According to r2SCAN+rVV10, rhombohedral YNa2KBr6 (space group #146) has an electric field gradient Vzz at K of 0.64 ×10²¹ V/m², a quadrupole asymmetry parameter for potassium of 0.00, a modulus of the potassium nuclear quadrupole coupling e²Qq/h of 0.926 MHz, a highest ν_NQR(K) of 0.463 MHz, an electric field gradient Vzz at Y of -0.35 ×10²¹ V/m² and a quadrupole asymmetry parameter for yttrium of 0.00. At the r2SCAN level, Mg4Pt3Zn (space group I4/mmm) shows an electric field gradient Vzz at Mg of 0.46 ×10²¹ V/m², a quadrupole asymmetry parameter for magnesium of 0.07, a modulus of the magnesium nuclear quadrupole coupling e²Qq/h of 2.23 MHz, a highest ν_NQR(Mg) of 0.668 MHz, an electric field gradient Vzz at Zn of 3.80 ×10²¹ V/m² and a quadrupole asymmetry parameter for zinc of 0.00. According to r2SCAN, tetragonal NiCaAs2 (space group #139) has an electric field gradient Vzz at Ca of -0.46 ×10²¹ V/m², a quadrupole asymmetry parameter for calcium of 0.00, a modulus of the calcium nuclear quadrupole coupling e²Qq/h of 0.453 MHz, a highest ν_NQR(Ca) of 0.097 MHz, an electric field gradient Vzz at Ni of 1.84 ×10²¹ V/m² and a quadrupole asymmetry parameter for nickel of 0.00. At the r2SCAN level, orthorhombic AlInZnF6 (space group #74) shows an electric field gradient Vzz at Zn of 1.57 ×10²¹ V/m², a quadrupole asymmetry parameter for zinc of 0.64, a modulus of the zinc nuclear quadrupole coupling e²Qq/h of 4.62 MHz, a highest ν_NQR(Zn) of 1.30 MHz, an electric field gradient Vzz at In of -5.90 ×10²¹ V/m² and a quadrupole asymmetry parameter for indium of 0.03. According to r2SCAN, orthorhombic GaIrV6 (space group #38) has an electric field gradient Vzz at Ga of -1.63 ×10²¹ V/m², a quadrupole asymmetry parameter for gallium of 0.82, a modulus of the gallium nuclear quadrupole coupling e²Qq/h of 6.75 MHz and a highest ν_NQR(Ga) of 3.74 MHz. At the r2SCAN level, Ag3Au2Ge (space group Imma) shows an electric field gradient Vzz at Ge of -9.81 ×10²¹ V/m², a quadrupole asymmetry parameter for germanium of 0.51, a modulus of the germanium nuclear quadrupole coupling e²Qq/h of 46.5 MHz and a highest ν_NQR(Ge) of 7.58 MHz. At the r2SCAN level, orthorhombic SnCu5La12 (space group #71) shows an electric field gradient Vzz at Sn of -8.58 ×10²¹ V/m² and a quadrupole asymmetry parameter for tin of 0.22. According to r2SCAN+rVV10, Ag2AlSnTe4 (space group I-4) has an electric field gradient Vzz at Te of -22.2 ×10²¹ V/m² and a quadrupole asymmetry parameter for tellurium of 0.83. According to r2SCAN, AgTaF6 (space group P-31c) has an electric field gradient Vzz at Ag of -2.75 ×10²¹ V/m², a quadrupole asymmetry parameter for silver of 0.00, an electric field gradient Vzz at Ta of -3.34 ×10²¹ V/m², a quadrupole asymmetry parameter for tantalum of 0.00, a modulus of the tantalum nuclear quadrupole coupling e²Qq/h of 256 MHz and a highest ν_NQR(Ta) of 54.9 MHz. At the r2SCAN level, trigonal PtSbSe (space group #156) shows an electric field gradient Vzz at Sb of 7.77 ×10²¹ V/m², a quadrupole asymmetry parameter for antimony of 0.00, a modulus of the antimony nuclear quadrupole coupling e²Qq/h of 102 MHz, a highest ν_NQR(Sb) of 30.6 MHz, an electric field gradient Vzz at Se of 5.65 ×10²¹ V/m² and a quadrupole asymmetry parameter for selenium of 0.00. At the r2SCAN level, monoclinic Nb2Ti3Zr2 (space group #12) shows an electric field gradient Vzz at Zr of 2.87 ×10²¹ V/m², a quadrupole asymmetry parameter for zirconium of 0.71, a modulus of the zirconium nuclear quadrupole coupling e²Qq/h of 12.2 MHz, a highest ν_NQR(Zr) of 3.39 MHz, an electric field gradient Vzz at Nb of 1.71 ×10²¹ V/m² and a quadrupole asymmetry parameter for niobium of 0.85. According to r2SCAN, huntite-type YAl3B4O12 has an electric field gradient Vzz at Y of -4.74 ×10²¹ V/m², a quadrupole asymmetry parameter for yttrium of 0.00, an electric field gradient Vzz at Al of -0.34 ×10²¹ V/m², a quadrupole asymmetry parameter for aluminum of 0.55, a modulus of the aluminum nuclear quadrupole coupling e²Qq/h of 1.20 MHz and a highest ν_NQR(Al) of 0.341 MHz.